DFT results

1. Al-terminated RuAl(100) with one Ru atom 1.3 Å below the surface replaced by Cl: BEEF-vdW on rescaled rev-vdW-DF2 geometries (remark: the same calculation in rev-vdW-DF2 missed its lab check on pure metals; metastable, as the impurity lies over 1 eV lower away from the site) ΔE for host + HCl(g) → host with Cl replacing one Ru + ½ H₂(g) + Ru(s) 4.13 eV, energy change on moving the impurity to this site from an equivalent site 4.3 Å below the surface 0.49 eV
2. uncovered (110) face of tantalum, O atom (in C2H5O; bonded to C, and to 3 Ta of the surface) of reacted EtOH (split into C2H5O (on Ta) and H (on Ta)), coverage 0.81 per nm²: r2SCAN ΔSCF on r2SCAN+rVV10 geometries (remark: other products may be lower) O 1s core-level binding energy (CLBE, Fermi-level reference, aligned to one measured peak) 532.29 eV
3. V_O centre in the near-interface region of the Al₂O₃/4H-SiC(0001) system, 5.4 Å into the amorphous Al2O3 from interface 1, the Si face, (0001), of 4H-SiC against Al2O3, at a site bonded to 3 Al: TASK (remark: one site in one model; a metastable level in HSE06; includes a wider rearrangement of the stack; a lower structure may be missing; the same calculation in HSE06 missed its lab check) defect level (+2/+1) above E_V of 4H-SiC 0.50 eV
4. single gas-phase pair of neutral Ca and Cu atoms, lowest electronic state found, head-on collision, by centre-of-mass energy: scalar-relativistic CCSD(T) (remark: not checked against measurements) minimum interatomic separation R_min in a collision at 1 eV 1.919 angstrom, minimum interatomic separation R_min in a collision at 3 eV 1.732 angstrom, minimum interatomic separation R_min in a collision at 10 eV 1.455 angstrom, minimum interatomic separation R_min in a collision at 30 eV 1.202 angstrom, minimum interatomic separation R_min in a collision at 100 eV 0.932 angstrom, minimum interatomic separation R_min in a collision at 300 eV 0.707 angstrom
5. Nb_W–V_Se complex in free-standing monolayer 2H-WSe₂: r2SCAN+rVV10 equilibrium charge state at midgap -1 e
6. bare Ru(0001), inhibitor layer of hexamethyldisilazane (bound by SiMe3(NHSiMe3) → Si2C6H18N* + ½ H2), 1.57 nm² cell: rev-vdW-DF2//r2SCAN+rVV10 (remark: r2SCAN+rVV10 missed its lab check on layers' densities and losses) reaction energy per newly adsorbed molecule as the surface density rises from 0 to 0.6 molecules/nm² -1.16 eV, reaction energy per newly adsorbed molecule as the surface density rises from 0.6 to 1.3 molecules/nm² -1.00 eV, reaction energy per newly adsorbed molecule as the surface density rises from 1.3 to 1.9 molecules/nm² -0.89 eV
7. polar orthorhombic (Pca21) HfO₂ with Mg on 6.25% of the cation sites and Ta on 12.5% of the cation sites, stress-free, one quasi-random Hf26Ta4Mg2O64 cell, single domain, axis 1 the long one and 3 along the polarization as counted from fluorite: r2SCAN (remark: not checked against measurements) piezoelectric charge constant d33 -1.7 pm/V, piezoelectric charge constant d31 -6.4 pm/V, piezoelectric charge constant d32 -1.5 pm/V, piezoelectric charge constant d15 -4.5 pm/V, piezoelectric charge constant d24 6.5 pm/V, d33,f piezo coefficient of a clamped thin film (c-axis direction) -3.61 pm/V
8. bond scission of adsorbed AlI₂ that gives AlI* and I* on molybdenum (321): r2SCAN+rVV10//rev-vdW-DF2 (remark: this method puts whole depositions too far uphill; a bond is so stretched that an adsorbate may be little more than its pieces) energy change of the surface reaction, each species adsorbed on its own -1.91 eV
9. bare TiN(100) surface, inhibitor layer of methanesulfonic acid (bound by MeSO3H → CH3SO3* + ½ H2), 1.78 nm² cell: rev-vdW-DF2//r2SCAN+rVV10 (remark: r2SCAN+rVV10 missed its lab check on layers' densities and losses) reaction energy per newly adsorbed molecule as the surface density rises from 3.9 to 4.5 molecules/nm² -2.45 eV, reaction energy per newly adsorbed molecule as the surface density rises from 4.5 to 5 molecules/nm² -2.34 eV, reaction energy per newly adsorbed molecule as the surface density rises from 5 to 5.6 molecules/nm² -2.42 eV
10. the reaction NbCl5* + SiCl3* → NbCl4* + SiCl4* on Si-terminated NbSi2(10-12): harmonic transition-state theory on r2SCAN+rVV10//rev-vdW-DF2 (remark: the same calculation in rev-vdW-DF2 missed its lab check on barriers; the surface itself rearranges; a much lower path may exist; further bonds break past the saddle) log10(k_f/s⁻¹) at 200 °C, per site at unit coverages 0.4, log10(k_f/s⁻¹) at 300 °C, per site at unit coverages 2.6, log10(k_f/s⁻¹) at 400 °C, per site at unit coverages 4.1, common logarithm of the rate constant of the back reaction in s⁻¹ per site, at 300 °C and unit coverages 5.1
11. surface reaction IrCl(CO)₂(a) → IrCl(CO)(a) + CO(a) over Si-terminated IrSi(011) (axes b < a < c): rev-vdW-DF2 (remark: this method missed its lab check) energy barrier for the surface reaction from the adsorbed initial state 0.61 eV
12. SrPtSn (space group Pnma, orthorhombic), r2SCAN structure, axes b < a < c: HSE06 areal ballistic conductance for transport normal to the (001) plane 0.310 ×10¹⁵ S/m², areal ballistic conductance for transport normal to the (100) plane 0.250 ×10¹⁵ S/m², areal ballistic conductance for transport normal to the (010) plane 0.340 ×10¹⁵ S/m², areal ballistic conductance for transport normal to the (110) plane 0.320 ×10¹⁵ S/m², areal ballistic conductance for transport normal to the (101) plane 0.298 ×10¹⁵ S/m², areal ballistic conductance for transport normal to the (011) plane 0.348 ×10¹⁵ S/m²